DFT results

tetragonal Mn$_{4}$Co$_{3}$Ni (P4/mmm, #123) by PBEsol -> density of states N(E) averaged over approximately E$_{F}$ ± 0.2 eV 0.864 states/eV per atom, spin polarization P close to the Fermi level 60.63 %, maximum local spin moment 3.144 μ_B, magnetocrystalline anisotropy energy (MAE, easy axis positive) -0.002 meV per atom, K$_{MCA}$ (> 0 for an easy axis) -0.025 MJ/m³, orbital moment of the most magnetic element 0.011 μ_B
NbWTe4, sheet, +2% uniaxial strain in its plane, at right angles to a shortest lattice vector, other dimensions held by WC -> density of states N(E) averaged over approximately E$_{F}$ ± 0.2 eV 0.681 states/eV per atom
rhombohedral Sc$_{4}$PdPt$_{2}$Ga (R-3m, #166) by PBEsol -> density of states N(E) averaged over approximately E$_{F}$ ± 0.2 eV 0.612 states/eV per atom, G$_{VRH}$ 39.50 GPa, polycrystalline Young's modulus (Hill) 107.4 GPa, elastic tensor component C$_{11}$ 194.2 GPa, elastic tensor component C$_{12}$ 100.2 GPa, elastic tensor component C$_{13}$ 87.81 GPa
orthorhombic Ca$_{3}$LaS$_{4}$ (Cmmm, #65) by r2SCAN -> density of states N(E) averaged over approximately E$_{F}$ ± 0.2 eV 0.253 states/eV per atom
Hf3AlAs (Cmcm) by mBEEF -> density of states N(E) averaged over approximately E$_{F}$ ± 0.2 eV 0.609 states/eV per atom
Sn4CGe3 (P3m1), +5.4% shear strain between [0001] and [1-100] by r²SCAN-L -> density of states N(E) averaged over approximately E$_{F}$ ± 0.2 eV 0.237 states/eV per atom
monoclinic molybdenum sesquisulfide (P2$_{1}$/m, #11), +0.5% uniaxial strain along [010] by PBEsol -> density of states N(E) averaged over approximately E$_{F}$ ± 0.2 eV 0.433 states/eV per atom, E$_{strain}$ 0.250 meV per atom, tension-positive uniaxial stress 1.110 GPa
trigonal NbMo$_{3}$CN$_{3}$ (P3m1, #156) by PBEsol -> density of states N(E) averaged over approximately E$_{F}$ ± 0.2 eV 0.333 states/eV per atom
tetragonal La$_{2}$Ni$_{4}$InSi$_{3}$ (P-4m2, #115), -4.5% uniaxial strain along [100] by r2SCAN -> density of states N(E) averaged over approximately E$_{F}$ ± 0.2 eV 0.661 states/eV per atom, E$_{strain}$ 13.49 meV per atom, tension-positive uniaxial stress -5.537 GPa
Ta5Cr3 (P4/mmm), on the lattice of Ta5Mo3 by OFR2 -> density of states N(E) averaged over approximately E$_{F}$ ± 0.2 eV 1.302 states/eV per atom
tetragonal La$_{2}$Ni$_{2}$SnSiAs$_{2}$ (P4mm, #99) by PBEsol -> density of states N(E) averaged over approximately E$_{F}$ ± 0.2 eV 0.616 states/eV per atom
trigonal FeMgSe (P-3m1, #164) by LDA (VWN) -> density of states N(E) averaged over approximately E$_{F}$ ± 0.2 eV 0.731 states/eV per atom, spin polarization P close to the Fermi level -65.98 %, maximum local spin moment 2.189 μ_B
rhombohedral Sc$_{4}$Ir$_{2}$Zn (R-3m, #166) by PBEsol -> density of states N(E) averaged over approximately E$_{F}$ ± 0.2 eV 0.706 states/eV per atom
Ba2CuCd4Al3 (P-4m2) by rev-vdW-DF2 -> density of states N(E) averaged over approximately E$_{F}$ ± 0.2 eV 0.482 states/eV per atom
tetragonal vanadium disulfide (P4$_{2}$/mnm, #136), +1.12% shear strain between [001] and [110] by rSCAN -> density of states N(E) averaged over approximately E$_{F}$ ± 0.2 eV 0.831 states/eV per atom
orthorhombic Hf$_{4}$InGa (Cmmm, #65) by HSE06 -> density of states N(E) averaged over approximately E$_{F}$ ± 0.2 eV 0.297 states/eV per atom